First-principles data

Compound; Case; Functional; Remark; Solution energy (taking up hexagonal La2O3 and HF and giving off rutile TiO2 and H2O) [eV per La]
free-standing rutile (P42/mnm) TiO2(110) slab with 6 cation layers; 2×1 cell, bare faces, 1 lanthanum in place of titanium and 1 fluorine in place of oxygen per 38 Å² cell, dopants in the first cation layer from the surface; one-shot HSE06 on r²SCAN+rVV10 orbitals and geometries; not checked against measurements; -0.449